Computed values

* Li5Cu3Co2O10 (space group C2/m, no. 12): r2SCAN+U density 4.75 g/cm3, formation energy with respect to competing phases 59 meV per atom
* BaCu2Sn2 (space group C2/m, no. 12): r2SCAN density 6.81 g/cm3, formation energy with respect to competing phases 34 meV per atom, cohesive energy per atom 3.65 eV atom⁻¹, density of states at the Fermi level 0.41 per eV per atom
* Na2Au3Ge (space group R-3m, no. 166): r2SCAN density 9.99 g/cm3, formation energy with respect to competing phases 39 meV per atom, cohesive energy per atom 3.04 eV atom⁻¹, density of states at the Fermi level 0.25 per eV per atom
* Pb(SCN)Cl (space group Pnma, no. 62): r2SCAN density 4.74 g/cm3, formation energy with respect to competing phases 174 meV per atom, cohesive energy per atom 4.28 eV atom⁻¹
* beta-tetraphosphorus pentasulfide: r2SCAN density 2.10 g/cm3, formation energy with respect to competing phases 24 meV per atom, cohesive energy per atom 3.33 eV atom⁻¹ [experimental value: density 2.26 g/cm³ (β, single crystal, X-ray density, X-ray diffraction)]
* RbIrS2 (space group R-3m, no. 166): r2SCAN+rVV10 density 6.84 g/cm3, cohesive energy per atom 4.50 eV atom⁻¹
* NaLaRhH6 (space group Pmmm, no. 47): PBEsol density 4.75 g/cm3, density of states at the Fermi level 0.07 per eV per atom
* GaThSbO6 (space group P312, no. 149): BEEF-vdW density 7.13 g/cm3
* chalcopyrite silver gallium diselenide: r2SCAN density 5.60 g/cm3, formation energy with respect to competing phases -39 meV per atom, cohesive energy per atom 3.23 eV atom⁻¹ [experimental value: density 5.84 g/cm³ (chalcopyrite, X-ray), cohesive energy 3.651 eV per atom (mass spectrometry)]
* SrPtGe (space group P-6m2): r2SCAN density 8.15 g/cm3, cohesive energy per atom 4.70 eV atom⁻¹, density of states at the Fermi level 0.719 per eV per atom
* ThMn2AlSi2 (space group Cmmm, no. 65): r2SCAN density 7.18 g/cm3, formation energy with respect to competing phases 118 meV per atom, cohesive energy per atom 4.65 eV atom⁻¹, density of states at the Fermi level 0.49 per eV per atom
* BiSnTe2 (space group R-3m, no. 166): r2SCAN+rVV10 density 7.56 g/cm3, formation energy with respect to competing phases 115 meV per atom, cohesive energy per atom 2.90 eV atom⁻¹, density of states at the Fermi level 0.56 per eV per atom